First-principles data

| Formula | System | Functional | Remark | Result |
|---|---|---|---|---|
| bare molybdenum(110) | bis(ethylcyclopentadienyl)ruthenium adsorbed on a full inhibitor layer of butanethiol (bound by BuSH → C4H9S* + ½ H2; 5.9 per nm²), less one molecule per cell,, 1.54 nm² cell, gas at 10 Pa | transition-state theory on optB88-vdW//r²SCAN+rVV10 | not checked against measurements; with estimated vibrations | log10 of the equilibrium fractional coverage by the intact molecule, ignoring reactions (250 °C) -6.8 |
| clean TiN(100) | WF6 adsorbed on a full inhibitor layer of bis(dimethylamino)dimethylsilane (bound by SiMe2(NMe2)2 → SiC4H12N* + C2H6N*; 1.1 per nm²), 1.78 nm² cell, gas at 10 Pa | transition-state theory on r²SCAN+rVV10 | not checked against measurements; with estimated vibrations | log10 of the equilibrium fractional coverage by the intact molecule, ignoring reactions (400 °C) 0.0 |